{"compound": "CsCu2Br3", "space_group": "Cmcm", "system": "uniaxial strain ε = +1% along [010]", "method": "PBE+D3(BJ)", "hole mass (harmonic mean over directions) [m_e]": 1.988}
{"compound": "W3MoO12", "space_group": "I4mm", "system": "biaxially strained by -2.4% in the (001) plane", "method": "PW91", "remark": "doubtful: the gap is so narrow that the bands may be inverted", "hole mass (harmonic mean over directions) [m_e]": 1.558}
{"compound": "Mg2GeO4", "space_group": "Fd-3m", "system": "biaxially strained by -1% in the (110) plane", "method": "DFT (PBEsol)", "static dielectric constant": 8.2}
{"compound": "ZrHfSiN", "space_group": "R3m", "method": "PET-MAD-S 1.6 (machine-learned potential)", "volume [Å³/atom]": 15.3}
{"compound": "GeBiSbTe4", "space_group": "I-4m2", "system": "at p = 2 GPa", "method": "DFT (PBE)", "lattice constant a [Å]": 6.099, "lattice constant c [Å]": 11.93, "density [g/cm³]": 6.838, "mean distance to the nearest neighbour [Å]": 2.997, "shortest distance from Sb to its first shell of neighbours [Å]": 3.035, "longest distance from Sb to its first shell of neighbours [Å]": 3.053}
{"compound": "W4S7Se", "space_group": "Pm", "system": "biaxially strained by -2.4% in the (001) plane", "method": "PBE+D3(BJ)", "longest distance from W to its first shell of neighbours [Å]": 2.519, "strain normal to the (001) plane [%]": 0.836}
{"compound": "PbZnO2", "space_group": "P4/nmm", "system": "biaxially strained by +3% in the (001) plane", "method": "PBE+D3(BJ)", "lowest optical phonon at the zone centre (negative if imaginary) [cm⁻¹]": 27.83}
{"compound": "ZrGe2O6", "space_group": "C222", "method": "DFT (LDA)", "formation energy [eV/atom]": -2.39}
{"compound": "SbGa2P2As", "space_group": "Imm2", "system": "-2% biaxial strain in the (100) plane", "method": "DFT (PBE)", "volume [Å³/atom]": 23.1}
{"compound": "wurtzite SiGe", "space_group": "P6_3mc", "method": "DFT (PBE)", "lowest optical phonon at the zone centre (negative if imaginary) [cm⁻¹]": 72.08}
{"compound": "WS2", "system": "2D form, fixed WSe2 cell", "method": "PBE0@PBE", "computed band gap [eV]": 1.96}
{"compound": "YGaN2", "space_group": "P3m1", "system": "biaxially strained by -2.4% in the (0001) plane", "method": "PET-OMat-S (machine-learned potential)", "energy relative to the unstrained cell [meV/atom]": 9.522, "mean in-plane stress, positive in tension [GPa]": -4.361}
{"compound": "Li2BiAsF12", "space_group": "P-1", "system": "uniaxial strain ε = -1% along [001]", "method": "DFT (PBE)", "lattice constant a [Å]": 5.274, "lattice constant b [Å]": 5.504, "lattice constant c [Å]": 9.066, "density [g/cm³]": 3.966, "mean distance to the nearest neighbour [Å]": 1.915, "shortest distance from Li to its first shell of neighbours [Å]": 2.011}
{"compound": "In2Ga2SSe3", "space_group": "P3m1", "system": "biaxially strained by -0.5% in the (0001) plane", "method": "DFT (LDA)", "energy relative to the unstrained cell [meV/atom]": 0.408, "mean in-plane stress, positive in tension [GPa]": -0.524}
{"compound": "BiRuO3", "space_group": "R3m", "method": "DFT (PBE)", "net magnetic moment [μB/atom]": 0.17}
{"compound": "Mg2HfGeO6", "space_group": "R3", "method": "AM05", "mean electron effective mass [m_e]": 0.49}
{"compound": "YGa2N3", "space_group": "P3m1", "system": "fixed InGa2N3 cell", "method": "DFT (PBE)", "computed smallest direct gap [eV]": 1.578}
{"compound": "GaAl2Sb3", "space_group": "Imm2", "method": "DFT (PBEsol)", "lattice constant a [Å]": 4.350, "lattice constant b [Å]": 13.05, "lattice constant c [Å]": 6.149, "density [g/cm³]": 4.653, "mean distance to the nearest neighbour [Å]": 2.656}
{"compound": "TiSi3C4", "space_group": "P-4m2", "method": "optB86b-vdW", "remark": "doubtful", "mean electron effective mass [m_e]": 0.38}
{"compound": "HfTi3Si4", "space_group": "Pmmm", "system": "biaxially strained by +3% in the (010) plane", "method": "DFT (PBEsol)", "remark": "doubtful: the k-mesh, or the interpolation on it, may be too coarse", "density of states within about 0.2 eV of the Fermi level [states/eV per atom]": 0.536}
{"compound": "CdZnS2", "space_group": "P-4m2", "method": "TPSS", "remark": "doubtful: it includes the strain energy of another functional's geometry", "energy relative to the R3m structure [meV/atom]": -14.35}
{"compound": "Ba4BiSb", "space_group": "I4mm", "system": "-1% biaxial strain in the (001) plane", "method": "DFT (r2SCAN)", "lattice constant a [Å]": 5.226, "lattice constant c [Å]": 19.23, "density [g/cm³]": 5.564, "mean distance to the nearest neighbour [Å]": 3.599, "shortest distance from Sb to its first shell of neighbours [Å]": 3.567, "longest distance from Sb to its first shell of neighbours [Å]": 3.797}
{"compound": "ZrTaC2", "space_group": "Pmm2", "system": "-0.75% biaxial strain in the (001) plane", "method": "DFT (PBEsol)", "volume [Å³/atom]": 11.6}
{"compound": "SnGeBi4Te8", "system": "2D form", "method": "revTPSS", "mean electron effective mass [m_e]": 0.10}